Crystal	Space group	Functional	Result
YScPd4Zn2	R-3m	DFT (r2SCAN)	intraband plasma frequency 5.73 eV; vF,rms 6.57 ×10⁵ m/s; ρ0λ product 10.1 ×10⁻¹⁶ Ω m²; minimum plasma frequency 4.53 eV; maximum plasma frequency 6.24 eV; product of resistivity and electron mean free path along the most favourable axis 8.66 ×10⁻¹⁶ Ω m²
orthorhombic Pd4SiP	Pnma, no. 62	DFT (r2SCAN)	R(450 nm) 50 %; R(550 nm) 51 %; R(633 nm) 52 %; R(650 nm) 53 %